Fe7Pt (No. 139) / WC / density of states within about 0.2 eV of the Fermi level 0.504 states/eV per atom / spin polarisation near the Fermi level -35.08 % / largest spin moment on one atom 2.715 μB
RhNiAl2 (No. 51) / r²SCAN+rVV10 / density of states within about 0.2 eV of the Fermi level 0.429 states/eV per atom